{"compound": "zinc-blende GaAs", "space_group": "F-43m", "system": "Mg on Ga's site next to O on As's site, charge 0, atom: As with 3 Ga at 2.42 to 2.43 Å and 1 Mg at 2.60 Å, 2.6 Å from the defect", "method": "r²SCAN ΔSCF", "remark": "such values missed their lab check; one k-point can split like atoms by about 0.3 eV", "core-level As 3d binding-energy shift (relative to the perfect crystal) [eV]": -0.50, "initial-state part of the As 3d shift (relative to the perfect crystal) [eV]": -0.57, "final-state (screening) part of the As 3d shift (relative to the perfect crystal) [eV]": 0.07}